DFT results

Pt6Ba2GeB (R-3m)
functional: r²SCAN
zz component of the B electric-field-gradient tensor in its principal axis system: 0.20 ×10²¹ V/m²

SnInPtCa (Cmc21)
functional: r²SCAN
zz component of the Pt electric-field-gradient tensor in its principal axis system: -7.95 ×10²¹ V/m²
EFG asymmetry (Pt): 0.69

GaIrZr4 (P4/mcc)
functional: r²SCAN
zz component of the Ir electric-field-gradient tensor in its principal axis system: -26.6 ×10²¹ V/m²
EFG asymmetry (Ir): 0.00

IrCo5Mn6 (Immm)
functional: r²SCAN
zz component of the Ir electric-field-gradient tensor in its principal axis system: 2.01 ×10²¹ V/m²
EFG asymmetry (Ir): 0.49
absolute value of the nuclear quadrupole coupling constant of iridium: 39.7 MHz
highest NQR transition frequency for Ir: 20.7 MHz

IrLaGe2 (Cmcm)
functional: r²SCAN
zz component of the Ir electric-field-gradient tensor in its principal axis system: -4.03 ×10²¹ V/m²
EFG asymmetry (Ir): 0.71

V4Ru3Pt2 (C2/m)
functional: r²SCAN
zz component of the Pt electric-field-gradient tensor in its principal axis system: 12.1 ×10²¹ V/m²
EFG asymmetry (Pt): 0.39

SrMg2Ir2 (I4/mmm)
functional: r²SCAN
zz component of the Ir electric-field-gradient tensor in its principal axis system: 13.5 ×10²¹ V/m²
EFG asymmetry (Ir): 0.00
absolute value of the nuclear quadrupole coupling constant of iridium: 266 MHz
highest NQR transition frequency for Ir: 133 MHz

GaAuV4N2 (P-6m2)
functional: r²SCAN
zz component of the Au electric-field-gradient tensor in its principal axis system: -18.4 ×10²¹ V/m²
EFG asymmetry (Au): 0.00
absolute value of the nuclear quadrupole coupling constant of gold: 244 MHz
highest NQR transition frequency for Au: 122 MHz

ZnAu2Mg5 (Pbam)
functional: r²SCAN
zz component of the Au electric-field-gradient tensor in its principal axis system: -5.99 ×10²¹ V/m²
EFG asymmetry (Au): 0.50
absolute value of the nuclear quadrupole coupling constant of gold: 79.2 MHz
highest NQR transition frequency for Au: 41.3 MHz

HgSe2·2NH3 (P-1)
functional: r²SCAN+rVV10
zz component of the Hg electric-field-gradient tensor in its principal axis system: -53.9 ×10²¹ V/m²
EFG asymmetry (Hg): 0.15
absolute value of the nuclear quadrupole coupling constant of mercury: 504 MHz
highest NQR transition frequency for Hg: 253 MHz

Ir5RuCr2 (Amm2)
functional: r²SCAN
zz component of the Ru electric-field-gradient tensor in its principal axis system: -1.90 ×10²¹ V/m²

ZnAuMg2 (Cmcm)
functional: r²SCAN
zz component of the Au electric-field-gradient tensor in its principal axis system: 5.87 ×10²¹ V/m²
EFG asymmetry (Au): 0.15

AuPt2CaO6 (Cmmm)
functional: r²SCAN
zz component of the Au electric-field-gradient tensor in its principal axis system: 31.1 ×10²¹ V/m²
EFG asymmetry (Au): 0.10

Ir2HfScCa (I-4m2)
functional: r²SCAN
zz component of the Ir electric-field-gradient tensor in its principal axis system: -26.0 ×10²¹ V/m²
EFG asymmetry (Ir): 0.06
absolute value of the nuclear quadrupole coupling constant of iridium: 514 MHz
highest NQR transition frequency for Ir: 257 MHz

Au3Ca5 (P63/mcm)
functional: r²SCAN
zz component of the Au electric-field-gradient tensor in its principal axis system: 7.71 ×10²¹ V/m²
EFG asymmetry (Au): 0.19
absolute value of the nuclear quadrupole coupling constant of gold: 102 MHz
highest NQR transition frequency for Au: 51.3 MHz

La6Pt2In (C2/m)
functional: r²SCAN
zz component of the Pt electric-field-gradient tensor in its principal axis system: 36.5 ×10²¹ V/m²
EFG asymmetry (Pt): 0.50

Hg2TeS (I-42d)
functional: r²SCAN+rVV10
zz component of the Hg electric-field-gradient tensor in its principal axis system: -4.96 ×10²¹ V/m²
EFG asymmetry (Hg): 0.62
absolute value of the nuclear quadrupole coupling constant of mercury: 46.4 MHz
highest NQR transition frequency for Hg: 24.7 MHz

K4IrO5 (I4)
functional: r²SCAN
zz component of the Ir electric-field-gradient tensor in its principal axis system: 60.7 ×10²¹ V/m²
EFG asymmetry (Ir): 0.00

AuVTi2N (P4/mmm)
functional: r²SCAN
zz component of the Au electric-field-gradient tensor in its principal axis system: -1.52 ×10²¹ V/m²
EFG asymmetry (Au): 0.00
absolute value of the nuclear quadrupole coupling constant of gold: 20.2 MHz
highest NQR transition frequency for Au: 10.1 MHz

IrRh6Sc (P4/mmm)
functional: r²SCAN
zz component of the Ir electric-field-gradient tensor in its principal axis system: 7.75 ×10²¹ V/m²
EFG asymmetry (Ir): 0.00

SnPt2Mg2 (Immm)
functional: r²SCAN
zz component of the Pt electric-field-gradient tensor in its principal axis system: -21.9 ×10²¹ V/m²
EFG asymmetry (Pt): 0.96

CsLiHgCl4 (P21/m)
functional: r²SCAN+rVV10
zz component of the Li electric-field-gradient tensor in its principal axis system: 0.048 ×10²¹ V/m²

In3AgPt2YLa2 (Amm2)
functional: r²SCAN
zz component of the Pt electric-field-gradient tensor in its principal axis system: 42.3 ×10²¹ V/m²
EFG asymmetry (Pt): 0.03

Hg2NaF5 (Cmcm)
functional: r²SCAN
zz component of the Hg electric-field-gradient tensor in its principal axis system: -9.70 ×10²¹ V/m²
EFG asymmetry (Hg): 0.58